First-principles data

* K7O2IBr2 [I4/mmm]: r2SCAN+rVV10 E_hull 2 meV per atom, E_coh per atom 2.95 eV atom⁻¹, ρ_calc 2.74 g/cm^3, SOC-corrected formation energy -1.561 eV atom⁻¹
* BaSnF6 [Cmme]: DFT (r2SCAN) VB1–VB2 splitting 0.00 eV
* C16H10O6 [P21/c]: r2SCAN+rVV10 mean Bader charge on carbon atoms 0.32 e, mean Bader charge on hydrogen atoms 0.20 e, mean Bader charge on oxygen atoms -1.18 e
* RuPS [P21]: DFT (r2SCAN) elastic constant C11 359 GPa, elastic constant C12 72.2 GPa, elastic constant C13 87.9 GPa, elastic constant C22 433 GPa, elastic constant C23 72.2 GPa, elastic constant C33 368 GPa
* CuGe2SiP4 [I-42m]: DFT (r2SCAN) electron occupation of the 3d subshell per copper atom 9.7, Cu 3d-band center vs. EF (occupied states) -4.09 eV, electron occupation of the 4s subshell per germanium atom 1.4, Ge 4s-band center vs. EF (occupied states) -10.46 eV, electron occupation of the 4p subshell per germanium atom 2.4, electron occupation of the 3p subshell per silicon atom 2.5
* ZrRuC [P-62m]: DFT (r2SCAN) interband contribution to ε2 at 3 eV 21, interband contribution to ε2 at 5 eV 13
* Ge5Se4S [C2/m]: DFT (r2SCAN) S 3p-band center vs. EF (occupied states) -4.19 eV
* Y3RhPt2In2Ge [Amm2]: DFT (r2SCAN) real part of the dielectric function at 633 nm 5.1, imaginary part of the dielectric constant at a wavelength of 633 nm 17
* Pd7Cu2 [P-31m]: DFT (r2SCAN) L* value 86, a* coordinate in CIELAB color space 1, b* value 3, CIELAB chroma C* 3
* CsRbIn2I6 [R3]: r2SCAN+rVV10 absolute value of eQV_zz/h at the rubidium nucleus 3.88 MHz, highest nuclear quadrupole resonance frequency of rubidium 1.94 MHz
* YFe4Si2 [Pnnm]: DFT (r2SCAN) elastic constant C44 59.0 GPa, elastic constant C55 117 GPa, elastic constant C66 90.1 GPa
* Rb2Ag2ThSe4 [C2/m]: r2SCAN+rVV10 EFG Vzz (Rb) -1.79 ×10²¹ V/m², asymmetry parameter η of the Rb EFG tensor 0.02, absolute value of eQV_zz/h at the rubidium nucleus 5.78 MHz, highest nuclear quadrupole resonance frequency of rubidium 2.89 MHz, EFG Vzz (Ag) -1.35 ×10²¹ V/m², asymmetry parameter η of the Ag EFG tensor 0.78